compound  space group  functional  remark  net moment [μB per atom]
Ce4Ni15Al5  Cmmm  r2SCAN  the magnetic order is undecided  0.0
Ge3SeTe2  Cm, #8  r2SCAN+D4  -  0.0